Calculated properties

Formula, Space group, System, Functional, Remark, Result
Mo2ReS8W, -, "sheet, uniaxial ε = +2% along the shortest lattice translation", PET-MAD-S 1.6 (machine-learned potential), -, ΔE vs. the undeformed cell 4.217 meV atom⁻¹; uniaxial stress as force per unit width (positive for tension) 2.238 N/m
BiSb3S2Se2Te2, Pm, "-3.6% uniaxial strain along [100], other dimensions held", rev-vdW-DF2, -, ΔE vs. the undeformed cell 9.220 meV atom⁻¹; uniaxial stress (tension positive) -2.865 GPa
ZrIr7, Fm-3m, -2% uniaxial strain along [110], PET-OMat-S (machine-learned potential), -, ΔE vs. the undeformed cell 9.303 meV atom⁻¹; uniaxial stress (tension positive) -10.26 GPa
triclinic C6H4F8N2O6, No. 2, uniaxial strain ε = -1% along [100], rVV10, -, ΔE vs. the undeformed cell 0.066 meV atom⁻¹; uniaxial stress (tension positive) -0.265 GPa
orthorhombic GePu, No. 62, +1.5% isotropic strain within the (100) plane, PET-OMat-S (machine-learned potential), doubtful: it relaxed to a cell whose proportions differ from the given one's by over 8%, ΔE vs. the undeformed cell 2.526 meV atom⁻¹; average in-plane stress (tensile positive) 1.060 GPa
cubic Cs2H6Si, No. 225, +2% axial strain along [001] at fixed cross-section, PET-OMAD-S (machine-learned potential), -, ΔE vs. the undeformed cell 0.495 meV atom⁻¹; uniaxial stress (tension positive) 0.500 GPa
rhombohedral Bi8Te3, No. 166, -1.5% isotropic strain within the (0001) plane, mBEEF, -, ΔE vs. the undeformed cell 3.623 meV atom⁻¹; average in-plane stress (tensile positive) -1.118 GPa
BaZrN2, R-3m, -1.6% biaxial strain in the (10-10) plane, r2SCAN meta-GGA, -, ΔE vs. the undeformed cell 9.375 meV atom⁻¹; average in-plane stress (tensile positive) -5.807 GPa
orthorhombic Co2FeMn3Ni6, No. 25, +2% isotropic strain within the (001) plane, PET-OMat-S (machine-learned potential), -, ΔE vs. the undeformed cell 9.247 meV atom⁻¹; average in-plane stress (tensile positive) 6.362 GPa
HfZr3S8, C2/m, +1.8% shear strain between [010] and [100], r²SCAN+D3(BJ), -, ΔE vs. the undeformed cell 0.348 meV atom⁻¹; τ 0.277 GPa
3R-WS2, R3m, +1.5% uniaxial strain along [1-100], rev-vdW-DF2, -, ΔE vs. the undeformed cell 2.598 meV atom⁻¹; uniaxial stress (tension positive) 3.272 GPa
tetragonal BrCl5K2Te, No. 107, uniaxial strain ε = -2.4% along [100], PET-OMat-S (machine-learned potential), -, ΔE vs. the undeformed cell 0.956 meV atom⁻¹; uniaxial stress (tension positive) -0.398 GPa